HSE06 (partly with r²SCAN force constants) + T-matrix and Boltzmann transport gives La on C's site in C (Fd-3m) (neutral, 1 unpaired electron, 1e20 defects/cm³, 300 K, relaxation-time approximation) (remark: the same calculation in r2SCAN missed its lab check; leaves out scattering by the defect's spin or reorientation; rough, as its electronic state depends on the k-points; the force constants are rough) a frequency up to which the spectral thermal conductivity integrates to 50% of κ_lat of 12 THz and a phonon MFP at 50% thermal conductivity accumulation of 130 nm.